DFT results

SbSn2 [P2] was studied in r2SCAN, where its electronic density of states near the Fermi level (within about 0.4 eV) equals 0.444 states/eV per atom.

Within PBEsol, PbGa4Si [R3m] is found to have an electronic density of states near the Fermi level (within about 0.4 eV) of 0.421 states/eV per atom.

Within r2SCAN, AlNbTiC [P-3m1] is found to have an electronic density of states near the Fermi level (within about 0.4 eV) of 0.325 states/eV per atom.

Al4Li5 [P-3m1] was studied in PBEsol, where its electronic density of states near the Fermi level (within about 0.4 eV) equals 0.164 states/eV per atom.

Within PBEsol, CoMnEuAs2 [I-4m2] (remark: doubtful) is found to have an electronic density of states near the Fermi level (within about 0.4 eV) of 1.168 states/eV per atom and a degree of spin polarisation around EF of 43.93 %.

Within PBEsol, TaSiC2 [P3m1] is found to have an electronic density of states near the Fermi level (within about 0.4 eV) of 0.317 states/eV per atom.

ordered Zr0.4Ti0.6N [R-3m] was studied in SCAN, where its electronic density of states near the Fermi level (within about 0.4 eV) equals 0.371 states/eV per atom.

TiTa [Pm-3m] was studied in r2SCAN, where its electronic density of states near the Fermi level (within about 0.4 eV) equals 1.761 states/eV per atom.

Within PBE, IrPt7 [Cmmm] is found to have an electronic density of states near the Fermi level (within about 0.4 eV) of 1.464 states/eV per atom.

Nb2MoN3 [P-6m2] was studied in PBE, where its electronic density of states near the Fermi level (within about 0.4 eV) equals 0.313 states/eV per atom.

Within PBEsol, Lu incorporated on the Th sublattice in Pt2Th [Fd-3m] (substitution level 1/8) is found to have an electronic density of states near the Fermi level (within about 0.4 eV) of 0.657 states/eV per atom.

Within r2SCAN+D4, ordered CdTe0.5S0.5 [P4/mmm] is found to have an electronic density of states near the Fermi level (within about 0.4 eV) of 0.153 states/eV per atom.

Within LDA, PbGeSi6C6Sn2 [Pm] is found to have an electronic density of states near the Fermi level (within about 0.4 eV) of 0.169 states/eV per atom.

A neutral missing C atom in NbHfCN [R3m] (28-atom simulation cell) was studied in LDA, where its electronic density of states near the Fermi level (within about 0.4 eV) equals 0.367 states/eV per atom.

HfZrN2 [P4/nmm] was studied in PBE, where its electronic density of states near the Fermi level (within about 0.4 eV) equals 0.305 states/eV per atom.

A neutral missing Nb atom in ordered Ta0.75Nb0.25C [P4/mmm] (32-atom simulation cell) was studied in PBE, where its electronic density of states near the Fermi level (within about 0.4 eV) equals 0.309 states/eV per atom.